Ca3Mn4Si4 (space group I4/mmm, No. 139); DFT-r2SCAN; gain of a non-collinear order with the crystal held: 0.0 meV per magnetic atom; gain of a non-coplanar order over the lowest flat or collinear one: 0.0 meV per magnetic atom; net moment per magnetic atom with spins free to turn: 0.00 μB; magnetisation with spins free to turn: 0.00 T; lead of the lowest order, collinear or not, over parallel spins: 235 meV per magnetic atom